Calculated properties

ReNbTi2 (Fm-3m, No. 225) | DFT-r2SCAN | mass density 9.67 g cm⁻³ | energy relative to the most stable decomposition products 129 meV atom⁻¹ | cohesive energy Ec 5.97 eV atom⁻¹ | N(EF) 1.36 per eV per atom